DFT results

Q: What does r2SCAN+rVV10 give for ZnRh2SnO6 in C2/m?
A: The heat of formation is -1.36 eV per atom.

Task: estimate the r2SCAN+rVV10 result for Bi2SiTe5 in P2/m.
Answer: mean atomic volume 34.9 A^3/atom

Q: What does r2SCAN+rVV10 give for InNbTe3 in P3?
A: The mean atomic volume is 31.3 A^3/atom.

Q: What does DFT (r2SCAN) give for Sc2GaN3 in P-3m1?
A: The mass per unit volume is 5.22 g/cm^3, the energy above the convex hull of competing phases is 186 meV per atom and the energy of cohesion is 5.70 eV per atom.

Task: estimate the r2SCAN+DMFT at 600 K with a fixed double counting result for LiNbFe2P2 in P21/m (double counting: fixed, bands: r2scan, kelvin: 600).
Answer: DMFT magnetic-ion character of the band-edge states (lesser of the two edge values, 0 if there is no gap or a broad band defines it) 0.00 %

Q: What does hybrid DFT (HSE06) give for SrP in P-62m?
A: The theoretical band gap E_g is 1.14 eV.

Task: estimate the r2SCAN+U result for Zn2CrO4 in Fd-3m.
Answer: mean atomic volume 10.4 A^3/atom

Task: estimate the DFT (r2SCAN) result for Pd2HfO5 in P2/m.
Answer: mean atomic volume 11.9 A^3/atom

Task: estimate the HSEsol result for ThCr2Si2-type BaZn2P2.
Answer: theoretical band gap E_g 0.34 eV

Q: What does DFT (r2SCAN) give for Lu2BeO4 in Fd-3m?
A: The modulus of rigidity is 80 GPa and the Young's modulus E is 203 GPa.

Task: estimate the DFT (r2SCAN) result for Mn4N3 in R-3m.
Answer: mass per unit volume 5.39 g/cm^3, energy above the convex hull of competing phases 82 meV per atom, energy of cohesion 4.40 eV per atom and DOS at E_F 0.18 per eV per atom

Task: estimate the hybrid DFT (HSE06) result for Fe5O8 in P43212 (remark: the magnetic order is undecided).
Answer: net magnetization 0.31 μ_B/atom

Q: What does DFT (r2SCAN) give for a (201)-oriented surface of τ-MnAl in P4/mmm?
A: The surface formation energy is 1.79 J m-2.

Task: estimate the DFT (r2SCAN) result for CoSn in P4/nmm.
Answer: heat of formation 0.32 eV per atom
Experiment gives CoSn (P6/mmm) a formation enthalpy of -7 kcal/mol (298 K).

Task: estimate the r2SCAN+rVV10 result for Zr2OSe3 in R-3m.
Answer: mass per unit volume 5.55 g/cm^3, energy above the convex hull of competing phases 34 meV per atom and energy of cohesion 5.91 eV per atom

Q: What does DFT (r2SCAN) give for W2Ge in P4/nmm?
A: The heat of formation is 0.07 eV per atom.

Task: estimate the DFT (r2SCAN) result for the (210) surface of MnFe3 in Fm-3m.
Answer: surface formation energy 2.14 J m-2

Q: What does DFT (r2SCAN) give for Sr3AlWN5 in C2/c?
A: The net magnetization is 0.00 μ_B/atom.

Task: estimate the DFT (r2SCAN) result for CaMnHf2Se6 in C2/m.
Answer: mean atomic volume 26.2 A^3/atom

Q: What does DFT (r2SCAN) give for Co4Ni4Pd in Cmcm?
A: The mean atomic volume is 11.1 A^3/atom.

Task: estimate the r2SCAN+U result for a (11-2)-oriented surface of MnFeF5 in C2/c.
Answer: VBM depth below vacuum 7.13 eV

Q: What does vdW-DF-cx give for La2NI3 in P-1?
A: The theoretical band gap E_g is 2.67 eV.

Q: What does r2SCAN+DMFT at 600 K with a fixed double counting, paramagnetic give for CoPd3Cu4 in Im-3m (double counting: fixed, bands: r2scan, kelvin: 600)?
A: The gap in the paramagnetic DMFT spectral function is 0.0 eV, the largest long-time local moment (z component, paramagnetic DMFT) is 1.80 μB and the maximum root-mean-square z component of the instantaneous local moment in DMFT is 1.92 μB.

Task: estimate the r2SCAN+rVV10 result for CaSn2Se4F2 in R-3m.
Answer: mass per unit volume 5.22 g/cm^3, energy above the convex hull of competing phases 76 meV per atom and energy of cohesion 4.06 eV per atom